DFT results

## an adlayer of CH3 on Mo(110), 1.12 nm² cell
optB88-vdW//rev-vdW-DF2 results
mean adsorption energy per adsorbate (negative if bound) (0.9 per nm²): -2.58 eV
mean adsorption energy per adsorbate (negative if bound) (3.6 per nm²): -2.58 eV
mean adsorption energy per adsorbate (negative if bound) (5.3 per nm²): -2.50 eV
mean adsorption energy per adsorbate (negative if bound) (7.1 per nm²): -2.36 eV
mean adsorption energy per adsorbate (negative if bound) (8.9 per nm²): -2.19 eV
mean adsorption energy per adsorbate (negative if bound) (9.8 per nm²): -2.05 eV

## H-covered Si(111) with one adatom bound to each topmost Si, etch step (*Si)SiHCl2 + HF(g) → *SiH + SiHCl2F(g) (HF breaking the last Si-Si back bond), lateral cell size: 1.15 nm²
rev-vdW-DF2//r²SCAN+rVV10 results
remark: not checked against measurements
adsorption energy before reaction (negative if bound): -0.21 eV
reaction energy (from the separated reactants to the separated products): -0.93 eV
reaction energy (from the separated reactants to the adsorbed products, before desorption): -1.15 eV
desorption energy of the gaseous product: 0.21 eV

## InGaZnO$_4$ in the amorphous phase, O atom (bonded to 2 Ga and 1 Zn; 2.68 Å from the defect) at interstitial H (charge -1; as H on metal; nearest metals Ga at 1.9 Å, In at 1.9 Å, Ga at 3.2 Å, Ga at 3.2 Å and Ga at 3.4 Å)
r2SCAN results
remark: such values missed their lab check; a learned potential made the glass; usually not the lowest form at this charge; includes a lasting rearrangement of the glass
quadrupole coupling C_Q of ¹⁷O: 4.13 MHz
field-gradient asymmetry η: 0.69

## m-hafnium dioxide, $\mathrm{Mg_{Hf}}$, charge 0, atom: Mg with 7 O at 2.03 to 2.33 Å, part of the defect
PBEsol ΔSCF on r²SCAN geometries results
remark: such values missed their lab check, which had only other elements; the frozen core may make Mg's shifts 10 to 20% too large
core-level Mg 2p binding-energy shift (relative to Mg on Hf's site at charge -2): 0.56 eV

## α-cristobalite SiO2(101) with 4.9 single silanols per nm², reaction O-H* + Ir(MeCp)(chd) → O-Ir(chd)* + MeCpH (first ligand exchange; chd = 1,3-cyclohexadiene), 1.63 nm² cell
transition-state theory on r²SCAN+rVV10 results
remark: this method missed its lab check on barriers; the products lie above the transition state
log10 of the rate constant of crossing the barrier in s⁻¹ (from the adsorbed state, 100 °C): -7.9
log10 of the rate constant of crossing the barrier in s⁻¹ (from the adsorbed state, 200 °C): -3.7
log10 of the rate constant of crossing the barrier in s⁻¹ (from the adsorbed state, 300 °C): -0.9
log10 of the rate constant of crossing the barrier in s⁻¹ (from the adsorbed state, 400 °C): 1.1

## transition structure for Ir(SiH$_3$)$_2$Cl(CO)$_3$ formation from IrCl(CO)$_3$ and Si$_2$H$_6$ by gas-phase oxidative addition, singlet-state reaction
ωB97X-D3(BJ) results
Si-Si distance (breaking bond): 2.39 Å
Si-Si Mayer bond order (breaking bond): 0.93
Ir-Si distance (shorter forming bond): 2.89 Å
Ir-Si Mayer bond order (shorter forming bond): 0.14
Ir-Si distance (longer forming bond): 2.91 Å
Ir-Si Mayer bond order (longer forming bond): 0.11

## beta-Si$_3$N$_4$ (0001) surface, 6.0 NH$_2$/nm² + 6.0 NH/nm², reaction N-H* + SiH2Cl2 → N-SiH2Cl* + HCl (first ligand exchange), 1.50 nm² simulation cell
transition-state theory on RPBE//r²SCAN+rVV10 results
remark: r2SCAN+rVV10 missed its lab check on barriers; the products lie above the transition state; the saddle may be that of another motion
log10 of the rate of crossing the barrier in s⁻¹ (from the gas at 1 Torr, per free site, 100 °C): -12.2
log10 of the rate of crossing the barrier in s⁻¹ (from the gas at 1 Torr, per free site, 200 °C): -9.7
log10 of the rate of crossing the barrier in s⁻¹ (from the gas at 1 Torr, per free site, 300 °C): -8.0
log10 of the rate of crossing the barrier in s⁻¹ (from the gas at 1 Torr, per free site, 400 °C): -6.8

## the gas-phase ligand exchange RhCl(CO)2 + SiH(CH3)3 → RhH(CO)2 + SiCl(CH3)3
ωB97M-V//ωB97X-D3(BJ) results
remark: not checked against measurements
transition-state enthalpy at 298 K (relative to the separated reactants, singlet path, step 1 of 2): -98.8 kJ/mol

## zinc-doped tetragonal Hf$_{0.5}$Zr$_{0.5}$O$_2$ (space group P42/nmc) with Zn on 3.12% of its cation sites and compensating vacancies on 1.56% of its O sites, zero pressure, one Zr$_{16}$Hf$_{15}$ZnO$_{63}$ SQS
r²SCAN+rVV10 results
remark: not checked against measurements
mean optical permittivity: 4.89

## pristine Cu(100), O atom (in O2; bonded to O, and to 2 Cu of the surface; one of 2 alike) of reacted O3 (split into O (on Cu) and O2 (on Cu)), adsorption density 0.99 nm⁻²
PBEsol ΔSCF on r²SCAN+rVV10 geometries results
remark: not checked against measurements; other products may be lower
core-level O 1s binding-energy shift (relative to O bonded to O in gaseous O3, after adding the adsorbate-free surface's work function): -6.54 eV

## C$_2$H$_4$ on Si-terminated C54-TiSi$_2$(111)
detailed balance with unit sticking on r²SCAN+rVV10//rev-vdW-DF2 results
remark: the same calculation in rev-vdW-DF2 missed its lab check on binding energies
log10 of the desorption rate constant in s⁻¹ (200 °C): 6.9
log10 of the desorption rate constant in s⁻¹ (300 °C): 8.7
log10 of the desorption rate constant in s⁻¹ (400 °C): 9.9

## NiSi (nickel monosilicide) (space group Pnma), $\mathrm{Y_{Si}}$
optB86b-vdW on r²SCAN geometries results
remark: not checked against measurements
solution energy (against bulk Y and bulk Si): 0.97 eV

## O(ads) on Ru(10$\bar{1}$1)
rev-vdW-DF2 results
remark: this method missed its lab check
formation energy (against H2O(g) and H2(g)): -0.72 eV

## Rh(111) + adatom, reaction Rh(acac)* → Rh(acac)(g) at the added Rh atom (originally bonded to 3 Rh), in-plane supercell area: 1.55 nm2
r²SCAN+rVV10 results
remark: not checked against measurements; another spin state is close in energy; r2SCAN+rVV10's magnetism here may be an artefact
desorption energy of the etch product: 4.37 eV

## gadolinium-doped tetragonal HfO$_2$ (space group P42/nmc) with Gd on 6.25% of its cation sites and compensating vacancies on 1.56% of its O sites, in-plane cell vectors of the polar phase's (001) plane scaled by +2% biaxial strain, own orientation of lowest energy, one special quasi-random Hf$_{30}$Gd$_2$O$_{63}$ cell
LDA results
remark: the same calculation in r2SCAN+rVV10 missed its lab check; the tetragonal cell is distorted, and is tetragonal only on average
mean static permittivity (at fixed strain): 28.8
static permittivity normal to the film (at fixed strain, with its fourfold axis in the film's plane): 27.0
lowest principal static permittivity (at fixed strain): 17.7
middle principal static permittivity (at fixed strain): 26.5
highest principal static permittivity (at fixed strain): 42.2

## protolytic elimination of H$_2$ from SiH(CH$_3$)$_3$ + HCl to form SiCl(CH$_3$)$_3$ in the gas phase
PBE0-D3(BJ)//ωB97X-D3(BJ) results
remark: the same calculation in ωB97M-V missed its lab check on activation energies
activation enthalpy at 298 K (from separated reactants, singlet path): 111.5 kJ/mol